When tetragonal YbOs2Si2 (space group I4/mmm, #139) is calculated with DFT-r2SCAN, the resistivity times mean free path along worst axis is 24.4 ×10⁻¹⁶ Ω m².
We ran r2SCAN+rVV10 shifted to the HSE06 gap on monoclinic Cs2Sn2Se2S (space group C2/m, #12) and found that its refractive index at 589 nm (at 22° from a) is 2.80, its refractive index at 589 nm (at 56° from c) is 3.04 and its refractive index at 589 nm (along b) is 3.80.
We ran r2SCAN+rVV10 on cubic Cs2TaCl6 (space group Fm-3m, #225) and found that its field gradient Vzz (Cs) is -1.31 ×10²¹ V/m², its field gradient's asymmetry (Cs) is 0.00, its quadrupole coupling size (Cs) is 0.109 MHz, its highest NQR line (Cs) is 0.023 MHz, its field gradient Vzz (Ta) is -27.4 ×10²¹ V/m² and its field gradient's asymmetry (Ta) is 0.00.
We ran DFT-r2SCAN on tetragonal Sc4Pt5In (space group P4/mmm, #123) and found that its electrons per atom (filled shells, Sc 3d) is 1.8, its band centre from the Fermi level (filled shells, Sc 3d) is -3.09 eV, its electrons per atom (filled shells, Pt 5d) is 9.0, its band centre from the Fermi level (filled shells, Pt 5d) is -3.70 eV, its electrons per atom (filled shells, In 5s) is 1.1 and its band centre from the Fermi level (filled shells, In 5s) is -6.52 eV.
We ran r2SCAN+rVV10 on tetragonal GaSn2Sb (space group I-42d, #122) and found that its states at the Fermi level is 0.007 per eV per atom.
When tetragonal CaIr2Zn9 (space group I41/amd, #141) is calculated with DFT-r2SCAN, the states at the Fermi level is 0.36 per eV per atom.
When monoclinic Pa2I8Cl (space group C2/m, #12) is calculated with DFT-HSE06, the sizes of the largest moments within atomic spheres (Pa) is 0.48 μB.
We ran DFT-r2SCAN on orthorhombic Sc4PtAu3 (space group Pmm2, #25) and found that its electrons per atom (filled shells, Sc 3d) is 1.8, its band centre from the Fermi level (filled shells, Sc 3d) is -2.27 eV, its electrons per atom (filled shells, Pt 5d) is 9.0, its band centre from the Fermi level (filled shells, Pt 5d) is -3.55 eV, its electrons per atom (filled shells, Au 5d) is 9.6 and its band centre from the Fermi level (filled shells, Au 5d) is -5.34 eV.
We ran DFT-r2SCAN on tetragonal FeCoSn4 (space group I422, #97) and found that its mean Bader basin volume (Fe) is 13.6 Å³, its mean Bader basin volume (Co) is 14.2 Å³ and its mean Bader basin volume (Sn) is 21.6 Å³.
When orthorhombic Ba2MnInSe5 (space group Cmc21, #36) is calculated with r2SCAN+rVV10, the states at the Fermi level is 0.29 per eV per atom.
When BaMg5Zn2 (space group Immm) is calculated with DFT-r2SCAN, the elastic constant (C44) is 13.0 GPa, the elastic constant (C55) is 31.4 GPa and the elastic constant (C66) is 35.6 GPa.
When triclinic C30H39N3O7 (space group P1, #1) is calculated with r2SCAN+rVV10, the energy of formation is -0.25 eV/atom.
We ran DFT-r2SCAN on tetragonal LaPt2In7 (space group I4/mmm, #139) and found that its elastic constant (C11) is 141 GPa, its elastic constant (C12) is 43.5 GPa, its elastic constant (C13) is 55.3 GPa, its elastic constant (C33) is 133 GPa, its elastic constant (C44) is 39.4 GPa and its elastic constant (C66) is 39.4 GPa.
We ran DFT-r2SCAN on trigonal BaInSn (space group P3m1, #156) and found that its permittivity at 633 nm (ε1) is 2.1 and its permittivity at 633 nm (ε2) is 16.
When GaGeS (space group R-3m) is calculated with DFT-HSE06, the calculated band gap is 0.78 eV.
When monoclinic BaB4O6F2 (space group P21/c, #14) is calculated with DFT-r2SCAN, the distance to the next valence band is 0.00 eV.